[HSE06 hybrid DFT] potassium lanthanum sulfide (R-3m, No. 166): theoretical direct band gap = 3.78 eV